[DFT-PBEsol] Ga2GeTe4 (space group I-4m2): density of states within about 0.2 eV of the Fermi level = 0.609 states/eV per atom